Simulation summary

Al3 Ni2 (P-3m1); PBEsol on r2SCAN geometries; ΔHf: -0.62 eV/atom [measured: formation enthalpy -283 kJ/mol (δ, 298 K)]
gallium(III) arsenide (F-43m), Cu_i at the Ga core of the perfect 60° dislocation, Burgers vector 1/2⟨110⟩, line along ⟨110⟩, glide plane (111), core structure: glide set, with a 5/7 ring and a single period, one defect per 16.0 Å of line; HSE06 on r2SCAN geometries (remark: the same calculation in r2SCAN missed its lab check in Si; includes the potential of a charged line, which depends on the cell); dislocation binding energy with the Fermi level at the middle of the band gap, positive if attractive, defect charge +1 in the bulk and -1 at the dislocation core: 0.40 eV; binding energy to the dislocation in charge state +1 (positive = attractive): 0.21 eV
reaction Ir(EtCp)(chd)* + O* → Ir(EtCp)* + cyclo[CH(O)CHCH2CH2CHCH]* on Ir(100), chd: 1,3-cyclohexadiene; harmonic transition-state theory on r2SCAN+rVV10//rev-vdW-DF2 (remark: the same calculation in rev-vdW-DF2 missed its lab check on barriers; an adsorbed state has a lower form, perhaps behind a barrier; the path may rise further; only an estimate, as no saddle converged); log10(kf/s⁻¹) at 200 °C, per site at unit coverages: -1.3; log10(kf/s⁻¹) at 300 °C, per site at unit coverages: 1.0; log10(kf/s⁻¹) at 400 °C, per site at unit coverages: 2.7
gas-phase dissociative electron attachment e⁻ + PtCl2(cod) → PtCl(cod)⁻ (rearranged) + Cl, cod: 1,5-cyclooctadiene; PBE0-D3(BJ)//ωB97X-D3(BJ) (remark: not checked against measurements); reaction threshold energy from thermochemistry at 0 K: 1.98 eV
reaction Al(CH3CH(CH2)CH3)(iPr-amd)* → Al(CH3CH(CH2)CH3)* + iPr-amd* on Al/Cu-terminated θ-CuAl2(101), iPr-amd: N,N'-diisopropylacetamidinate; harmonic transition-state theory on r2SCAN+rVV10//rev-vdW-DF2 (remark: the same calculation in rev-vdW-DF2 missed its lab check on barriers; the barrier may be too low, as DFT didn't follow the whole path); log10 kf(200 °C) in s⁻¹: -0.9; log10 kf(300 °C) in s⁻¹: 1.5; log10 kf(400 °C) in s⁻¹: 3.2; 300 °C reverse rate constant per site at unit coverages, log10(k/s⁻¹): 4.0
gaseous PMe2(SiMe3), name: dimethyl(trimethylsilyl)phosphine; ωB97X-D3(BJ); Hirshfeld charge on P: -0.01 e; stockholder (Hirshfeld) charge on each methyl ligand: -0.02 e; total Hirshfeld charge on trimethylsilyl (SiMe3): 0.06 e
amorphous In-Ga-Zn oxide (In:Ga:Zn = 2:1:1), O atom (neighbours In at 2.12 Å (which has 5 O), In at 2.19 Å (6 O), In at 2.20 Å (6 O), In at 2.24 Å (6 O)), defect-free, quenched sample 8, 1 eV broadening, energy scale calibrated to ZnO's measured peak; r2SCAN with a full core hole (remark: not checked against measurements; a learned potential made the glass); O K-edge σ_abs at peak 1 of 2: 1.32 Mb; O K-edge absorption cross section at the 2nd of 2 peaks: 0.86 Mb
an extra La atom in hydrogenated amorphous silicon carbonitride (SiCN:H) with 39% H, charge +1, Fermi level at mid-gap, mean over cells' lowest sites; PBEsol on r2SCAN geometries (remark: not checked against measurements; the glass is a bond-switching model); solution energy relative to bulk La: -0.71 eV